Computed values

compound	space group	system	functional	remark	electronic density of states near the Fermi level (within about 0.2 eV) [states/eV per atom]
orthorhombic CrB4 (chromium tetraboride)	Immm	(110) slab, 7.3 Å film	DFT (LDA)	-	0.391
hexagonal close-packed osmium	-	(11-20) slab, 12.4 Å film	DFT-r2SCAN	doubtful	0.974